DFT results

We ran r2SCAN on r2SCAN+rVV10 geometries on a C atom (bonded to 3 H and Si; one of 3 alike) of intact adsorbed SiMe3Cl on surface-fluorinated (-111)-oriented monoclinic HfO$_{2}$ (fluorine areal density 18.3 nm⁻²) (surface concentration Γ = 0.76 nm⁻²) (remark: the surface is metastable, as it has a lower form; a bond of the surface opens) and found that its Bader charge of C (ground state) is -0.72 e, its Bader charge of C (with the core hole, counting its charge) is -1.42 e, its adsorbate's gain of Bader electrons with the core hole (which overstates the charge transfer) is 0.06 and its range of the initial-state C 1s shifts over the like atoms (highest less lowest) is 0.28 eV.